Computed values

compound & space group & case & functional & remark & result & experiment \\
\hline
PbSnTe2 & R-3m & - & HSE06 with spin-orbit coupling & - & computed energy band gap 0.1 eV & - \\
intermetallic La3Al2Sn2 & Immm, orthorhombic & - & GGA-PBEsol & - & crystallographic density Dx 5.97 g/cc; signed distance to the hull of all other phases (positive above) 35 meV per atom; DOS at EF 0.66 per eV per atom & - \\
CaCTeO5 & Pbca, orthorhombic & - & r²SCAN & - & bulk elastic modulus 62 GPa & - \\
ZnNa2SiO4 & Pc, monoclinic & - & NEVPT2 & - & Co(II) ⁴T1(F) d–d band energy 0.911 eV; Co²⁺ ⁴T_1(P) band position 2.49 eV & - \\
iron silicide Fe2Si & P-3m1, trigonal & (10-10) slab & r²SCAN & - & work function 4.5 eV & - \\
terbium cobalt silicide TbCoSi2 & Cmcm, orthorhombic & - & r²SCAN & - & crystallographic density Dx 7.05 g/cc; signed distance to the hull of all other phases (positive above) -9 meV per atom; DOS at EF 0.44 per eV per atom & - \\
HgAg2SiSe4 & I-42m, tetragonal & - & r²SCAN & - & net magnetization 0.0 Bohr magnetons per atom & - \\
thallium indium selenide TlIn3Se4 & I422, tetragonal & - & r²SCAN & - & conduction-band density of states effective mass 0.42 m_e; hole DOS mass 0.61 m_e; minimum energy separation to the next conduction band for states near the CBM 1.58 eV; smallest principal value of the conduction-band effective mass tensor 0.35 m_e; maximum directional electron effective mass 0.47 m_e; absolute CBM offset between spin channels 0.00 eV & - \\
lithium barium tin selenide Li2BaSnSe4 & Ama2, orthorhombic & (1 0 0) slab & r2SCAN+rVV10 & - & semi-local DFT electron affinity (EA) 2.39 eV; ionization potential (semilocal DFT) 4.67 eV & - \\
silver cadmium gallium selenide AgCd2GaSe4 & I-42m, tetragonal & - & r2SCAN+rVV10 & - & crystallographic density Dx 5.65 g/cc; signed distance to the hull of all other phases (positive above) 2 meV per atom; cohesive energy (E_coh) 3.08 eV/atom & AgCd2GaSe4 (orthorhombic wurtzite superstructure): density = 5.763 g/cm³ (calculated from lattice parameters) \\
intermetallic Zr2Au3 & P4/nmm, tetragonal & - & r2SCAN+rVV10 & the magnetic order is undecided & maximum on-site magnetic moment 0.13 μB; Js 0.03 T; Fermi-level spin polarization magnitude 21 %; energy gain of the FM state over the most stable alternative spin configuration 2 meV per magnetic atom & - \\
Ge5TeSe4(1 1 -1) & C2/m, monoclinic & - & r2SCAN+rVV10 & perhaps lowered by a distortion & surface energy per unit area 0.3 J/m² & - \\
Cs2SeS & P21/c & - & r2SCAN+rVV10 & - & modulus of elasticity in shear 6 GPa; Young modulus 15 GPa & - \\
Ti2Y2O5S2 & I4/mmm, tetragonal & - & HSE & - & computed smallest direct band-gap energy Eg,dir 1.98 eV; computed band gap including spin-orbit coupling 1.93 eV; crystallographic density Dx 4.30 g/cc; signed distance to the hull of all other phases (positive above) -37 meV per atom & band gap = 1.9 eV \\
Fe3Ca3SbSi2O14 & P321, trigonal & - & HSE & - & computed energy band gap 4.1 eV & - \\
Nb3N2 & C2/m & - & r²SCAN & - & crystallographic density Dx 8.21 g/cc; signed distance to the hull of all other phases (positive above) 148 meV per atom; cohesive energy (E_coh) 6.79 eV/atom; DOS at EF 0.48 per eV per atom & - \\
ζ-Fe2N-type W2C & - & isolated Si impurity & r²SCAN & - & Si solution enthalpy 2.19 eV; enthalpy of dissolution per Si atom at saturation 2.66 eV; change in supercell volume due to one Si atom -2.5 Å^3 & - \\
Y4IrGa3 & Pmm2 & - & r²SCAN & - & volume 23 Å^3/atom & - \\
intermetallic BaCuGa(10-11) & P-6m2, hexagonal & - & r²SCAN & - & r²SCAN adsorption energy E_ads of molecularly adsorbed NH3 -0.58 eV & - \\
HfSn2 & P6222 & - & r²SCAN & - & E_f -0.3 eV/atom & - \\
intermetallic Gd3Ni2Ga9(0 1 1) & Immm, orthorhombic & - & r²SCAN & - & work function 4.1 eV & - \\
lanthanum scandium gallium oxide La8Sc7GaO24 & P-1, triclinic & - & HSE & - & computed energy band gap 6.0 eV & - \\
intermetallic LaRh2Zn4(1 0 0) & P42/mnm, tetragonal & - & RPBE & - & adsorption energy of atomic nitrogen at the GGA-RPBE level 0.59 eV & - \\
gadolinium ruthenium silicide GdRu2Si & Cmcm, orthorhombic & - & r²SCAN & the magnetic order is undecided & net magnetization 1.7 Bohr magnetons per atom & - \\
In2Al4O9 & P-3c1 & interstitial Co & r²SCAN & - & change in the cell's net magnetic moment due to a single cobalt interstitial 2.03 μB & - \\
Ca5ZnO6 & C2/m & - & G0W0 with spin-orbit coupling & - & computed energy band gap 5.9 eV & - \\
indium gallium phosphide In3GaP4 & P-43m, cubic & gap: HSE06, wavelength: 589, thickness: 500 & r²SCAN & - & computed Kane parameter Ep for the transition across the lowest direct bandgap 12.88 eV & - \\
Y2Al3 & Immm & - & r²SCAN & - & net magnetization 0.2 Bohr magnetons per atom & - \\
holmium aluminum carbide Ho3AlC3 & Pmma, orthorhombic & - & r2SCAN+D4 & - & crystallographic density Dx 7.64 g/cc; signed distance to the hull of all other phases (positive above) -2 meV per atom; DOS at EF 0.28 per eV per atom & - \\
zirconium titanium nitride ZrTi2N & Cmmm, orthorhombic & (0 4 1) slab & r²SCAN & - & work function 2.9 eV & - \\
intermetallic Hf3Al(10-10) & P63/mmc, hexagonal & - & r²SCAN & - & surface energy per unit area 2.1 J/m² & - \\
nickel ruthenium sulfide NiRuS4 & P21/c, monoclinic & interstitial Cu atom (Cu_{i}) & r²SCAN & - & relaxation volume of one Cu interstitial 16.3 Å^3; change in the cell's net magnetic moment due to a single copper interstitial 2.99 μB & - \\